Simulation summary

Compound & Space group & System & Functional & Workfunction [eV] \\
\hline
orthorhombic HfTaB3(1 7 0) surface & Cmcm, no. 63 & - & r2SCAN & 4.47 \\
Mn2Pd3 & Cmmm & (010) surface & r2SCAN & 4.43 \\